Calculated properties

We ran PBEsol on Ge-alloyed polar Pca2₁ ZrO₂ with Ge on 6.25% of cation sites (0 GPa, Zr₃₀Ge₂O₆₄ quasirandom supercell, single configuration) and found that its mean static relative permittivity at constant strain is 28.0, its ε_aa(0) at fixed strain, a being the long axis is 21.8, its static relative permittivity ε_r along the b axis at constant strain is 30.9 and its polar-axis (c) static dielectric constant, strain-clamped is 31.2.
We ran PBE0-D3(BJ) on the gas-phase reaction AsMe → As + Me and found that its bond dissociation enthalpy (BDE) at 298 K is 239.3 kJ/mol and its ΔS of reaction at T = 298 K and p = 1 bar is 113 J/(mol K).
We ran HSE06 on a hydrogen interstitial defect in ordered Hf₀.₅Zr₀.₅O₂ (Pc, no. 7) (polar orthorhombic phase, Hf and Zr in alternate (001) planes, charge 0, spin 1/2, about C1 symmetry, nucleus: O with 2 Zr at 2.12 to 2.29 Å and 2 Hf at 2.13 to 2.20 Å, 2.29 Å from the atom with the most spin) (remark: this charge is never the stable one) and found that its a_iso(¹⁷O) is -4.74 MHz, its oxygen-17 anisotropic hyperfine constant b, defined by A∥ = a + 2b is -3.06 MHz, its nuclear quadrupole coupling constant of ¹⁷O is -1.25 MHz, its quadrupole asymmetry parameter is 0.62, its net spin within the atom's Voronoi cell is 0.030 electrons and its p-projected spin magnetization within the atom's PAW sphere is 0.007 electrons.
When the reaction C2H5* + O* → CH3CH* + OH* on Mo(111) is calculated with rev-vdW-DF2 (remark: not checked against measurements), the reaction energy at infinite separation of the adsorbed species is 0.59 eV.
We ran ωB97M-V//ωB97X-D3(BJ) on formation of the ion–neutral complex InO⁺ from InOBr by electron impact in the gas phase (other products: Br + 2e⁻) (remark: not checked against measurements) and found that its thermochemical reaction threshold ΔE(0 K) is 11.45 eV.
When Zr on Hf's site next to a vacancy of O in monoclinic HfO2 (P21/c) (on the O site with 3 Hf neighbours at a mean 2.08 Å, net spin 0 μB at charge +2 and 1 μB at charge +1) is calculated with HISS (remark: such values missed their lab check), the emission linewidth at 0 K for electron capture by the +2 charge state is 0.52 eV.
We ran B2GP-PLYP-D3(BJ)//ωB97X-D3(BJ) on dissociative electron attachment to gas-phase MoOCl(NH₂) producing MoOCl⁻ and NH₂ (remark: not checked against measurements; a ground state's spin is unsure) and found that its thermochemical reaction threshold ΔE(0 K) is 2.29 eV.
We ran PBEsol on a single Ir adatom at an In-substituted B-type step of Ir(111), with every second edge atom replaced by In (remark: the same calculation in r2SCAN+rVV10 missed its lab check on barriers; the adatom is metastable, as it's lower once it enters or rearranges the surface; the added element's arrangement is assumed) and found that its energy barrier for adatom hops across the upper terrace is 0.376 eV, its hop barrier for an adatom attached at the step's foot, moving along the step is 0.816 eV, its step-descent barrier by hopping, from the upper step edge is 1.092 eV, its ES barrier for descent by hopping, E_saddle(step) − E_saddle(terrace) is 0.559 eV, its activation energy for step descent via the exchange mechanism, starting at the upper edge is 0.360 eV and its Ehrlich–Schwoebel barrier for exchange (step-descent saddle energy minus terrace saddle energy) is -0.172 eV.